Computed values

According to r²SCAN, La2Pd4AgSb3 in P-4m2 has a 5d-projected local density of states at the Fermi level per eV per lanthanum atom of 0.49, a 4f-projected local density of states at the Fermi level per eV per lanthanum atom of 0.088, a 4d-projected local density of states at the Fermi level per eV per palladium atom of 0.20, a 4d-projected local density of states at the Fermi level per eV per silver atom of 0.036, a 5s-projected local density of states at the Fermi level per eV per antimony atom of 0.020 and a 5p-projected local density of states at the Fermi level per eV per antimony atom of 0.31.
At the r²SCAN level, YAg5Al7 in Imm2 shows an ε_1 at 633 nm of -2.6 and an Im(ε) at 633 nm of 32.
At the r²SCAN level, rhombohedral BaCa(SeO4)2 in R-3 shows a convex hull distance ΔE_hull of 36 meV/atom, a cohesive energy (E_coh) of 4.47 eV atom⁻¹ and a crystallographic density D_x of 4.26 g cm⁻³.
According to r²SCAN, rhombohedral intermetallic Mg4ZnGa in R-3m has a Zn 3d electron count per atom (filled states) of 10, a centroid of the occupied Zn 3d PDOS (E_F = 0) of -7.47 eV, a Ga 4s electron count per atom (filled states) of 1.7, a centroid of the occupied Ga 4s PDOS (E_F = 0) of -6.27 eV, a Ga 4p electron count per atom (filled states) of 3.9 and a centroid of the occupied Ga 4p PDOS (E_F = 0) of -1.89 eV.
According to HSE, triclinic C5H5NICl in P-1 has a theoretical E_g of 2.92 eV.
At the r²SCAN level, Sc5SiSe4 in I4/m shows an average QTAIM atomic volume of Sc of 11.5 Å^3, an average QTAIM atomic volume of Si of 30.2 Å^3 and an average QTAIM atomic volume of Se of 29.3 Å^3.
According to r²SCAN, orthorhombic calcium iridium platinum germanide (Ca2IrPtGe4) in Amm2 has an Ir–Ge nearest-neighbor distance of 2.55 Å, a Pt–Ge nearest-neighbor distance of 2.58 Å, a Ca–Ir nearest-neighbor distance of 2.97 Å and a Ca–Pt nearest-neighbor distance of 2.97 Å.
According to r²SCAN, orthorhombic calcium rhodium palladium phosphide (Ca2RhPdP2) in Pmc2_1 has an elastic constant C11 of 114 GPa, an elastic constant C12 of 50.5 GPa, an elastic constant C13 of 51.7 GPa, an elastic constant C22 of 216 GPa, an elastic constant C23 of 80.1 GPa and an elastic constant C33 of 176 GPa.
According to r²SCAN+rVV10, monoclinic Ga(HF2)F2 in C2/c has a convex hull distance ΔE_hull of 64 meV/atom, a cohesive energy (E_coh) of 3.94 eV atom⁻¹ and a crystallographic density D_x of 3.97 g cm⁻³.
According to r²SCAN, monoclinic yttrium gold oxide (YAu2O4) in C2/c has an n-type DOS effective mass of 4.3 m₀, an effective DOS N_c (T = 300 K) of 2.2e+20 per cm³, an energy difference from the first conduction band to the next with the same spin of 0.00 eV, an effective hole mass of 8.0 m₀, a valence-band density-of-states effective mass of 9.2 m₀ and a hole effective density of states (Nv) at room temperature of 7e+20 per cm³.
At the r²SCAN+U level, tetragonal potassium manganese fluoride (K2MnF4) in I4/mmm shows a hole effective mass m_h* in the (001) plane of 25 m₀.
At the r²SCAN+rVV10 level, monoclinic sodium manganese protactinium telluride (Na3Mn2PaTe6) in C2/m shows a VB1–VB2 splitting in the spin channel of the VBM of 0.10 eV.
At the r²SCAN level, Pd2Au2Zn7 in C2/m shows a V_zz at the Pd nucleus of 3.76 ×10²¹ V/m², an asymmetry parameter η of the Pd EFG tensor of 0.94, a Pd quadrupolar coupling constant C_Q (absolute value) of 60.1 MHz and a max. NQR freq. (Pd) of 16.0 MHz.
At the r²SCAN+rVV10 shifted to the HSE06 gap level, orthorhombic thallium copper neptunium selenide (TlCuNpSe3) in Cmcm shows a RI at 589 nm (along a) of 3.50, a refractive index along the b axis at 589 nm of 3.03 and a c-axis refractive index at 589 nm of 3.81.
At the r²SCAN level, tetragonal intermetallic HfAgIn2 in P4/mmm shows a G-modulus of 47.2 GPa, an E-modulus of 122 GPa, a ν of 0.30, a crystallographic density D_x of 10.5 g cm⁻³, a hydrostatic bulk modulus of 100 GPa and a Ranganathan–Ostoja-Starzewski anisotropy index of 0.21.
According to r²SCAN, tetragonal intermetallic HfTi2Mo in P4/mmm has an average Bader charge of Hf of -0.10 e, an average Bader charge of Ti of 0.80 e and an average Bader charge of Mo of -1.50 e.